DFT results

PBEsol predicts that N diffusion along the coherent interface of Ir(111) with Ru(0001) (1:1 lattice match, 0° rotation, strains of 0.5% and 0.5% in Ru) (remark: the same calculation in r2SCAN missed its lab check; an idealized interface) has a ΔE_sub of N relative to the most stable N state there of 1.18 eV and an interstitial N energy relative to the most stable N site there of 0.00 eV.